cubic scandia, fluorine-vacancy pair (F_O–V_O), in the q = -1 charge state by r²SCAN (remark: such values missed their lab check, which had only other elements) → initial-state Sc 2p core-level shift ΔE_B with respect to the perfect crystal for the atom at 1.4 Å from the defect centre -1.09 eV, initial-state Sc 2p core-level shift ΔE_B with respect to the perfect crystal for the atom at 2.8 Å from the defect centre 0.00 eV, Sc 2p E_B(defective) − E_B(pristine), initial state only, single atom, 3rd highest value of 3 kinds of site at 2.9 Å from the defect centre -0.70 eV, initial-state Sc 2p core-level binding energy shift relative to the pristine crystal for an atom 2.9 Å from the defect center (2nd highest value among 3 inequivalent site types at that distance) -0.62 eV, Sc 2p binding energy shift from the defect-free crystal in the initial-state approximation, for one atom 2.9 Å from the defect centre (highest value of 3 site types at this distance) 0.13 eV, initial-state Sc 2p core-level shift ΔE_B with respect to the perfect crystal for the atom at 3.4 Å from the defect centre -0.36 eV
SiO2(101) (α-cristobalite, 4.9 single silanols/nm²), band of the antisymmetric deformation of CH3 bonded to N (4 modes per cell) at the reacting site before the step O-Hf(C5H5)(NMe2)(OH)* + H2O → O-Hf(C5H5)(OH)2* + HNMe2 (earlier: HfCp(NMe2)3 binds at O-H and loses NMe2 as HNMe2, then H2O replaces the grafted group's NMe2 with OH, releasing HNMe2), 1.6 nm² per periodic cell by r2SCAN+rVV10 (remark: such values missed their lab check in r2SCAN+rVV10) → intensity-weighted ⟨ν̃_harm⟩ 1483 cm⁻¹, harmonic frequency with H replaced by D 1068 cm⁻¹
bond-breaking step N$_2$H$_4$* → NH$_2$NH* + hydrogen adatom on molybdenum (110) with a preadsorbed N(CH$_3$)$_2$ density of 2.7 nm⁻², 1.12 nm² surface supercell by harmonic transition-state theory on rev-vdW-DF2 (remark: this method missed its lab check on clean surfaces' barriers) → 200 °C forward rate constant, log10(k/s⁻¹) 9.7, 300 °C forward rate constant, log10(k/s⁻¹) 10.2, 400 °C forward rate constant, log10(k/s⁻¹) 10.6, log10 of the site-normalized backward rate constant in s⁻¹ at unit coverages, 300 °C -3.0
amorphous HfO2 with a surface OH density of 6.7 nm⁻², surface O atom (bonded to 3 Hf; 3.9 Å below the adsorbate-free surface's top heavy atom) beside reacted SiH3Cl (split into SiH3 (on O) and Cl (on Hf)), adsorption density 0.84 nm⁻² by PBEsol ΔSCF on r2SCAN+rVV10 geometries (remark: its lab check passed, but had no case like this; one small patch, and a learned potential made the glass; other products may be lower) → O 1s core ionization energy (relative to the vacuum level of the surface with no adsorbate, calibrated using one experimental peak) 534.35 eV, O 1s core-level shift with respect to the substrate line -0.16 eV
zirconium monocarbide in Fm-3m, vacancy-mediated zinc diffusion, substitutional on the C site, paired with V_C by optB86b-vdW on r2SCAN geometries (remark: the same calculation in r2SCAN missed its lab check) → extrinsic diffusion activation energy (fixed vacancy concentration) 3.18 eV
solid Fe(C5H6ClO2)3 (C5H6ClO2 has SMILES CC(=O)C(Cl)=C(C)[O-]), crystal of discrete molecules packed in C2/c, 2 f.u. in the primitive cell by PBE0-D4//rev-vdW-DF2 (remark: the same calculation in rev-vdW-DF2 missed its lab check on differences between like compounds) → magnitude of the static lattice energy (vibrations neglected) 137.1 kJ/mol, ΔH_sub(298 K) estimated as ΔE_static − 2RT 132.2 kJ/mol, D4 vdW part of the vibrationless sublimation energy 150.4 kJ/mol
zinc-blende InP in F-43m, Pd on In's site, net spin 2 μB at charge +1 and 3 μB at charge 0 by DD-r2SCAN (remark: the same atoms are lower as another defect; the spin is unsure; such values missed their lab check) → vertical photoluminescence energy for electron capture at charge +1 1.21 eV, optical ionization energy (vertical) for electron detrapping from charge 0 1.40 eV, vertical PL energy, valence band hole captured by the defect at q = 0 0.08 eV, vertical photoionization energy for hole emission from charge state +1 0.27 eV
alpha-AlF3 (01-12), 5-fold coordinated site, ligand transfer F* + SiCl3(CH3) → Cl* + SiFCl2(CH3), which hands Cl to a top Al atom (originally bonded to 5 F), 1.92 nm² slab cell by transition-state theory on r2SCAN+rVV10 (remark: this method missed its lab check on barriers; the products lie above the transition state) → log10 of the reaction rate per free site (s⁻¹) from the gas at 1 Torr and 350 °C 4.0, log10 of the rate constant (s⁻¹) from the adsorbed state at 150 °C 8.5, log10 of the rate constant (s⁻¹) from the adsorbed state at 250 °C 9.2, log10 of the rate constant (s⁻¹) from the adsorbed state at 350 °C 9.6
Ir(CH2CHCH2)3* → Ir(CH2CHCH2)2(CH2CCH2)* + H* on Ir(111) precovered with 5.0 O/nm², slab cell with a surface area of 1.61 nm² by harmonic transition-state theory on rev-vdW-DF2 (remark: this method missed its lab check on clean surfaces' barriers; may be too fast, as any rise to the separated fragments isn't counted) → 200 °C forward rate constant, log10(k/s⁻¹) 9.4, 300 °C forward rate constant, log10(k/s⁻¹) 10.1, 400 °C forward rate constant, log10(k/s⁻¹) 10.6
O vacancy near the interface of SiO2 on polar 4H-SiC surfaces, 3.5 Å into the amorphous SiO2 from interface 1, the Si face, (0001), of 4H-SiC against SiO2, total charge +1, reaction: Si-H-Si → Si-Si + H on a nearby anion by r2SCAN + transition-state theory with a kT/h prefactor (remark: one path at one site in one model; not checked against measurements) → log10 of the ZPE-corrected forward rate constant in s⁻¹ at 125 °C -18.5, log10 of the ZPE-corrected forward rate constant in s⁻¹ at 400 °C -5.4
MgZnSe2 in P-4m2, magnesium-site silicon, ordered phase of the alloy by DD-RSH-CAM → transition level (2+/0) above E_v 2.51 eV, transition level (2+/0) below E_c 1.24 eV
tantalum phosphide in I4_1md, free-standing [100] NW (diameter 2.05 nm), wire stoichiometry Ta35P35, 70 atoms in the 1D unit cell, temperature 300 K, axial current flow by RPBE on rescaled r2SCAN geometries (remark: not checked against measurements; partly reconstructed from the ideal cut; the k-mesh may miscount a channel) → ballistic conductance G_b 8.26 G₀, conductance per unit cross-section in the ballistic limit 0.190 ×10¹⁵ S/m², ratio of ballistic conductance per cross-sectional area to that of the bulk 3.77, electrical conductivity normalized to the bulk value for the same constant relaxation time 1.12, ballistic conductance fraction max(G↑, G↓)/(G↑ + G↓) 56 %
non-crystalline In-Zn oxide of metal composition In:Zn = 1:1, In atom (bonded to 6 O at 2.11 to 2.31 Å) (the higher in coupling of 2 such), no defects, quench #5 by r²SCAN (remark: such values missed their lab check, which had only other elements; a learned potential made the glass) → ¹¹⁵In nuclear quadrupole coupling constant (C_Q) 199 MHz, asymmetry parameter of the nuclear quadrupole interaction 0.62
gaseous BeO, name: beryllium monoxide by binary-encounter-Bethe (BEB) theory on G0W0 levels//ωB97X-D3(BJ) (remark: not checked against measurements) → Maxwellian electron-impact ionization rate coefficient at T_e = 2 eV 2e-16 m³/s, Maxwellian electron-impact ionization rate coefficient at T_e = 3 eV 1.5e-15 m³/s, Maxwellian electron-impact ionization rate coefficient at T_e = 5 eV 8.4e-15 m³/s, Maxwellian electron-impact ionization rate coefficient at T_e = 10 eV 3.7e-14 m³/s
baddeleyite (zirconium dioxide), titanium-vacancy pair (Ti_Zr–V_O), charge 0, spin 1, on the O site with 3 Zr at a mean 2.09 Å, about C1 symmetry, nucleus: Zr with 6 O at 2.04 to 2.16 Å, 4.14 Å from the atom with the most spin by HSE (remark: hardly checked against measurements for such a metal; the isotropic part is numerically unsure by about 3 MHz; the isotropic part lacks core polarization) → ⁹¹Zr hyperfine interaction tensor eigenvalue closest to zero -17.1 MHz, intermediate-magnitude principal value of the ⁹¹Zr hyperfine tensor -19.5 MHz, A(⁹¹Zr) principal value (largest in magnitude) -29.9 MHz
V_O close to the interface of SiO2 with unstrained Si0.5Ge0.5(001), depth 3.1 Å in a-SiO2 from interface 1, 2-fold Si-coordinated site, E_F = E_V(Si0.5Ge0.5), O2 molecule as reference by r²SCAN (remark: one site in one model; not checked against measurements) → E_f (q = +1) 8.52 eV, E_f (q = 0) 5.74 eV
interstitial H near the Al2O3/GaAs(001) interface, the GaAs being As-terminated, 7.3 Å into the GaAs from interface 2, the lower As-terminated (001) face of GaAs against Al2O3, bonded to 1 As + 1 Ga at charge +1, bonded to 1 Ga at charge -1 by TASK (remark: one site in one model; its depth differs with its charge; the same calculation in HSE06 missed its lab check) → +1/-1 trap level above the GaAs valence band edge 0.78 eV
dangling bond on an In atom bonded to two As and one O, close to the interface of In-terminated InAs(001) with HfO2, 0.3 Å into the InAs from interface 1, the upper cation-terminated (001) face of InAs against HfO2, total charge +1, reaction: In-H → bare In + H in a nearby bond by r²SCAN (remark: one path at one site in one model; the bonds that change differ from those named; not checked against measurements) → ΔE_TS vs. neutral passivated site and a hole at the InAs valence band maximum 0.90 eV, E_final (ref. neutral passivated site + h⁺ at the InAs VBM) 0.54 eV
a-Si3N4 slab carrying 4.3 F and 4.3 NH per nm² of surface, etch step (*N)SiF3 + CF4(g) → *N(CF3) + SiF4(g) (CF4 breaking the last Si-N back bond; once the site has reacted with 2 HF), initial coordination shell of the reacting Si: 3 F at 1.57, 1.58 and 1.58 Å plus 1 N at 1.67 Å, scissile bond 1.67 Å, supercell area 1.16 nm² by RPBE//r2SCAN+rVV10 (remark: not checked against measurements; its edge-sharing tetrahedra may be unusually reactive; one patch of a glass that a learned potential made; one site of one small amorphous model; the surface is metastable, as it has a lower form) → E_rxn (non-interacting products minus non-interacting reactants) -0.64 eV, energy of the adsorbed products relative to the separated reactants -0.45 eV, energy required to desorb the volatile reaction product -0.19 eV
a free-standing (01-12) film of 8 cation layers cut from α (corundum, R-3c) Al2O3, indexed on a 4.8 × 4.8 × 13.0 Å cell, with 1 × (3 O replaced by 2 N) on each face per 24 Å² cell by one-shot HSE06 on r2SCAN+rVV10 orbitals and geometries (remark: not checked against measurements; the k-mesh can miss a band edge) → depth of the bulk conduction band minimum below the mean vacuum level of the two faces 0.13 eV
a free-standing (-111) film of 6 cation layers cut from monoclinic (P21/c) ZrO2, with 2 H2O taken up on each face, doped with 1 Si for Zr per 44 Å² cell, dopants in the second cation layer by PBEsol on r2SCAN+rVV10 geometries (remark: not checked against measurements; sensitive to the arrangement of H) → E_vac offset change vs. undoped film (dopant-side face − far face) -0.55 eV
rutile TiO2, clean (110) surface, ordered monolayer of the phosphonic acid C11H25O4P (R-PO(OH)2 → RPO3H* + H*, R = 11-hydroxyundecyl, H* on a surface anion), Γ = 5.23 molecules nm⁻², 2/cell by optB88-vdW on rev-vdW-DF2 geometries (remark: not checked against measurements; sensitive to the slab's thickness; not every molecule is bonded to the surface; protons moved, so the layer isn't quite the equation's product) → ΔE_rxn per molecule (vs uncoated surface + gas, negative if favourable) -3.38 eV
Co2Si in Pnma, randomly placed Si vacancies, 6.2 per 100 lattice sites, or 19% of the Si sites, begun with parallel moments by LDA on PBEsol geometries (remark: any ferromagnetism of this host is weak, and may not be real; not fully relaxed) → N(E_F) 1.2 states/(eV atom)
gas-phase dissociative electron capture by [MoCl5(py)] producing Cl⁻ and neutral [MoCl4(py)], py: pyridine by B2GP-PLYP-D3(BJ)//ωB97X-D3(BJ) (remark: not checked against measurements) → thermochemical threshold at 0 K -1.48 eV
non-crystalline In–Ga–Zn oxide with [In]:[Ga]:[Zn] = 1:3:2, O atom (bonded to 1 In and 2 Zn; 2.84 Å from the defect) at an O vacancy holding one H (charge +1; as H on metal; the missing O was bonded to 2 In, 1 Ga and 1 Zn; nearest metals In at 2.0 Å, Zn at 2.1 Å, In at 2.4 Å, Ga at 3.0 Å and Ga at 3.3 Å) by r²SCAN (remark: such values missed their lab check; a learned potential made the glass) → ¹⁷O C_Q 3.65 MHz, asymmetry parameter of the nuclear quadrupole interaction 0.55
protonolysis reaction PtCl2(CO)2(g) + CH3SH(g) → Pt(CH3S)Cl(CO)2(g) + HCl(g) by PW6B95-D3(BJ) on a saddle from the learned potential OrbMol-v2 (remark: not checked against measurements; DFT didn't confirm this saddle) → singlet TS electronic energy with respect to the isolated reactants 36.3 kJ/mol
amorphous In-Ga oxide (In:Ga = 2:1), In atom (bonded to 5 O at 2.00 to 2.43 Å), defect-free, quenched sample 7 by r²SCAN (remark: such values missed their lab check, which had only other elements; a learned potential made the glass) → ¹¹⁵In nuclear quadrupole coupling constant (C_Q) -286 MHz, asymmetry parameter of the nuclear quadrupole interaction 0.42
H-decorated O vacancy near the interface of amorphous Al2O3 on amorphous InGaZnO4, 2.5 Å from interface 2 on the amorphous InGaZnO4 side by HSE (remark: one site in one model; the defect moves or rebonds away from this site; a lower state of another sort isn't counted; a lower structure may be missing; the passivant doesn't stay bonded at the defect; includes a wider rearrangement of the stack; not checked against measurements) → reaction energy for defect passivation using H2 molecules as source or sink of atoms, Fermi level at the middle of the amorphous InGaZnO4 band gap (exothermic negative) -1.41 eV
pair of neutral Lu and Re atoms in vacuum, lowest unrestricted SCF solution located by scalar-relativistic r2SCAN → ⟨S²⟩ value at R = 0.4 Å 2.01, ⟨S²⟩ value at R = 0.45 Å 2.01, ⟨S²⟩ value at R = 0.5 Å 1.01, ⟨S²⟩ value at R = 0.6 Å 0.00, ⟨S²⟩ value at R = 0.7 Å 0.00, ⟨S²⟩ value at R = 0.8 Å 0.00
aqueous oxidation of the Si-Si bond of Si(OH)3-SiH2CH3 (a cluster model of carbon-doped silicon) by HO2⁻, 3 more waters included explicitly, 1 mol dm⁻³ etchant, oxidation proceeds stepwise by ωB97M-V/SMD//B3LYP-D4 (remark: this method missed its lab check; the change with temperature is unreliable) → Gibbs energy of activation at 80 °C taken as the largest increase from the reactants or any preceding minimum 40.9 kJ/mol, log10 of the Eyring rate constant per bond (s⁻¹) at 80 °C and 1 M etchant 6.8
non-crystalline In-Ga oxide of metal composition In:Ga = 1:1, O atom (bonded to 2 In and 2 Ga; 3.71 Å from the defect) at an O vacancy holding one H (charge +1; as H on metal; the missing O was bonded to 3 In and 1 Ga; nearest metals Ga at 1.9 Å, In at 2.3 Å, In at 2.6 Å, In at 2.7 Å and Ga at 3.6 Å) by LAK on r2SCAN geometries (remark: such values missed their lab check; a learned potential made the glass) → ¹⁷O C_Q 2.19 MHz
initially unpassivated silver (111) surface with oxygen adsorbed to an areal density of 6.9 atoms/nm², 0.86 nm² slab cell by r2SCAN+rVV10 (remark: a rebuilt layer, which a real surface needn't reach; from a provisional projection) → ⟨ICOHP⟩ of O–Ag bonds for an added O atom bound to 4 Ag with at least one of them over 0.6 Å higher than itself -1.85 eV, O–Ag bond order ⟨ICOBI⟩ for added O with 4-fold Ag coordination and at least one bonded Ag more than 0.6 Å above it 0.29